First-principles data

HSE06 run on hexagonal HgIF (P-6m2) finished: density = 6.92 g/cm^3, energy above the convex hull of competing phases = 253 meV atom⁻¹
r2SCAN+U run on CoF2 (P-31m) finished: density = 4.69 g/cm^3, energy above the convex hull of competing phases = 31 meV atom⁻¹; vs experiment: CoF2 (P42/mnm): density 4.46 g/cm³ (298 K)
r2SCAN run on K3TlO3 (P21/c) finished: density = 4.21 g/cm^3, energy above the convex hull of competing phases = 28 meV atom⁻¹, E_coh = 3.09 eV/atom
PBE run on BiBr3 (P213) finished: density = 4.62 g/cm^3, energy above the convex hull of competing phases = 74 meV atom⁻¹, E_coh = 2.37 eV/atom; vs experiment: BiBr3 (P21/c): density 5.604 g/cm³ (specific gravity of crystals), cohesive energy 1.96 eV per atom (heats of formation)